DFT results

1. orthorhombic Hg1 Se1 Te1 Zn1 (Pmn2$_1$), (100) slab, 8.5 Å thick film: N12-SX calculated direct band gap 1.870 eV
2. rhombohedral zirconium(IV) sulfide (R$\bar{3}$m), isolated sheet, number of layers: 1: HISS calculated direct band gap 3.103 eV, directionally averaged hole effective mass (harmonic mean) 0.282 mₑ
3. rhombohedral cesium hexafluoroaurate(V) (R$\bar{3}$m), (11$\bar{2}$0) slab, 16.1 Å thick film: DFT-HSE06 calculated direct band gap 4.647 eV
4. LaRuSn (C2/m), (001) surface, 5.0 Å film: DFT-HSE06 (remark: doubtful) calculated direct band gap 0.201 eV